compound	space group	theory	electronic density of states at the Fermi level N(E_F) [per eV per atom]
La6Co2Pd	P-31m, No. 162	r2SCAN+rVV10	1.03
Pd3AgZn12	P4/mmm	DFT (r2SCAN)	0.28
PdAg2Zn	P4/mmm	DFT (r2SCAN)	0.21
NiPS	P21/c, No. 14	DFT (r2SCAN)	0.42
Y8AsTe4S3	R-3m, No. 166	r2SCAN+rVV10	0.27
Sr3Rh4Zn4	I-43m, No. 217	DFT (r2SCAN)	0.095
CaMgAg4Zn2	R-3m, No. 166	DFT (r2SCAN)	0.30
Sr3Au4Sn4	Immm, No. 71	DFT (r2SCAN)	0.40
Li3Pu2ZrS6	C2/m, No. 12	DFT (r2SCAN)	0.40
Mg6PdGa3	P21/m, No. 11	DFT (r2SCAN)	0.27
Ti4Rh5Zn	P4/mmm	DFT (r2SCAN)	0.83
Sc4CuGaO	Cmcm, No. 63	DFT (r2SCAN)	0.081
Sc4NiRu2Sn	R-3m, No. 166	DFT (r2SCAN)	0.40
Cu5Zn5Ga2	R-3m, No. 166	DFT (r2SCAN)	0.21
TiZn2In	P4/mmm, No. 123	DFT (r2SCAN)	0.42
BaCa5Mg4	P4/mmm, No. 123	DFT (r2SCAN)	0.87
La3Rh7As4	C2/m, No. 12	DFT (r2SCAN)	0.64
Ca8La	I4/mmm	DFT (r2SCAN)	0.88
La8Co2Ag3	C2/m, No. 12	DFT (r2SCAN)	0.93
In7Sn5Bi	Cm, No. 8	DFT (r2SCAN)	0.43
KLi4Pd3F12	Im-3, No. 204	DFT (r2SCAN)	0.59
LaRh5SnP2	P4/mmm, No. 123	DFT (r2SCAN)	0.40
Sc5BSe4	I4/m, No. 87	DFT (r2SCAN)	0.38
La2IrGa8	P4/mmm	DFT (r2SCAN)	0.34